MACE-MPA-0 (machine-learned potential) run on Cd2Pd3Ni3 in P-6m2, hexagonal, superlattice with 1/1 periodicity finished: θ_D from the mean sound velocity = 279.2 K